{"formula": "hexagonal ordered Pd2Ge0.5Si0.5", "sg": "No. 174", "case": "zinc atom occupying a germanium lattice site (site 3 of 3), 1 in 6", "xc": "DFT-PBE", "average DOS within approximately ±0.4 eV of the Fermi level [states/eV per atom]": 0.289}
{"formula": "monoclinic Ge2Si", "sg": "No. 15", "case": "(001) facet, 6.5 Å film, hydrogen-capped", "xc": "DFT-PBEsol", "valence band maximum below the vacuum level [eV]": 4.68}
{"formula": "orthorhombic RhCo2", "sg": "No. 71", "xc": "DFT-PBEsol", "ΔH_f [eV per atom]": 0.08}
{"formula": "hexagonal titanium aluminide (TiAl)", "sg": "No. 187", "case": "zirconium atom occupying a titanium lattice site, 1 in 18", "xc": "DFT-PBEsol", "unit-cell parameter a [Å]": 2.855, "cell length c [Å]": 4.638, "avg. dopant–NN distance (12 neighbors) [Å]": 2.894, "change in cell volume per atom [%]": 0.983}
{"formula": "O3-NaScO2", "case": "(11-20) facet, 4.7 Å film", "xc": "DFT-PBEsol", "CBM depth below vacuum [eV]": 1.78}
{"formula": "monoclinic Ge3Bi2Te6", "sg": "No. 8", "case": "neutral germanium vacancy (site 2 of 3), 33-atom cell, from the pure elements", "xc": "PET-MAD-S 1.6 (machine-learned potential)", "remark": "doubtful: it includes the strain energy of another functional's geometry", "formation enthalpy [eV]": 0.76}
{"formula": "Ga2Te3", "sg": "Cc", "case": "(010) surface, 12.9 Å film", "xc": "DFT-PBE", "valence band maximum below the vacuum level [eV]": 4.92}
{"formula": "trigonal magnesium phosphide (Mg3P2)", "sg": "No. 164", "case": "(11-20) facet, 6.2 Å film", "xc": "vdW-DF-cx", "valence band maximum below the vacuum level [eV]": 4.51}